With r2SCAN+rVV10, we obtain for Ti3Cu3Sb4 (P63/mmc) a ρ_calc of 7.09 g/cc, a formation energy with respect to competing phases of 157 meV per atom, an energy of cohesion of 4.04 eV per atom and a density of states at the Fermi level of 0.58 per eV per atom.